α-cristobalite SiO2(101) with 4.9 single silanols per nm², band of the O-H stretch of weakly hydrogen-bonded OH bonded to Hf and Si (mixed with the O-H stretch of hydrogen-bonded OH bonded to Si; one mode per cell) at the reacting site after the step O-HfCl3* + Me2NNH2 → O-HfCl2(NHNMe2)* + HCl (earlier: HfCl4 binds at O-H and loses Cl as HCl), 1.6 nm² cell by r²SCAN+rVV10 (remark: such values missed their lab check in r2SCAN+rVV10; the product may have lower forms; rough for a hydrogen-bonded group) => Morse estimate of the anharmonic vibrational wave number 3446 cm^-1
β-Si3N4(0001) with 6.0 NH2 and 6.0 NH per nm², band of the symmetric N-H stretch of weakly hydrogen-bonded NH2 bonded to Si (one mode per cell) at the reacting site before the step N-H* + B2H6 → N-B2H5* + H2, 1.5 nm² cell by r²SCAN+rVV10 (remark: such values missed their lab check in r2SCAN+rVV10; rough for a hydrogen-bonded group) => Morse estimate of the anharmonic vibrational wave number 3340 cm^-1
a-HfO₂ surface at a coverage of 6.7 OH/nm², band of the O-H stretch of hydrogen-bonded OH bonded to two Hf (one mode per cell) at the reacting site before the step O-H* + MoO2Cl2 → O-MoO2Cl* + HCl, 1.2 nm² per periodic cell by r²SCAN+rVV10 (remark: such values missed their lab check in r2SCAN+rVV10; one small patch, and a learned potential made the glass; rough for a hydrogen-bonded group) => Morse estimate of the anharmonic vibrational wave number 3313 cm^-1